Computed values

crystal, system, functional, remark, shortest bond length Mo-O [Å], longest bond length Mo-O [Å], shortest bond length Mo-Mo [Å], longest bond length Mo-Mo [Å], bond length Mo-Mo (to the adsorbate) [Å]
"p(2×1)-O/Mo(110) (0.5 ML, threefold hollow)", "surface Mo atom (bonded to 2 O and 10 Mo, and to Mo of the adsorbate; 1.1 Å below the adsorbate-free surface's top heavy atom) beside reacted Mo(C6H6)2 (split into C6H6Mo (on Mo and O) and C6H6 (with no bond to the surface)), θ = 0.89 nm⁻²", r²SCAN+rVV10, other products may be lower, 2.06, 2.09, 2.61, 3.22, 2.53